Computed values

According to HISS, a near-interface V_O–N defect in the o-Hf0.5Zr0.5O2(100)/a-Al2O3 stack (within non-crystalline Al2O3, 0.7 Å from interface no. 1) (remark: one site in one model; a metastable level in HSE06; the defect moves or rebonds away from this site; includes a wider rearrangement of the stack; the same calculation in HSE06 missed its lab check) has a (+3/+2) charge transition level above the VBM of orthorhombic Hf0.5Zr0.5O2 of 2.06 eV and a (+1/0) charge transition level above the VBM of orthorhombic Hf0.5Zr0.5O2 of 3.43 eV. At the rev-vdW-DF2 on r2SCAN+rVV10 geometries level, one HF molecule on suspended single-layer 1H-MoS2 containing an S divacancy made of one vacancy per face, as close together as possible (remark: r2SCAN+rVV10 missed its lab check on the few such cases measured; one such state, which may not be the lowest) shows a relative energy of the dissociated chemisorbed state (free-gas reference) of -1.12 eV. According to PBEsol ΔSCF on r2SCAN geometries, the Ca_Zr–F_O pair in monoclinic ZrO2 (P21/c, No. 14) (charge -1, on the O site with 3 Zr at 2.05 to 2.16 Å, atom: O with 2 Zr at 1.96 to 2.07 Å and 1 Ca at 2.20 Å, 2.2 Å from the defect) (remark: such values missed their lab check) has an O 1s core-level shift relative to the same site in the perfect crystal of -0.58 eV and a ΔE_B(O 1s) relative to the perfect-crystal O site average of -0.81 eV. At the r2SCAN+rVV10 level, a gain peak (mostly the Ge-H stretch of GeH3 bonded to Si; the higher in wavenumber of 2 such) in the infrared difference spectrum (after less before, reacting groups only, field normal to the surface, 20 cm-1 line width) of the step GeH4(g) → GeH3* + H* (at the two atoms of one dimer (bare Si and bare Sn)) on (2×1) reconstruction of clean Si(001) (slab model with a cell area of 2.4 nm²) (remark: the product may have lower forms) shows a harmonic vibrational wavenumber ν̃ of 2138 1/cm.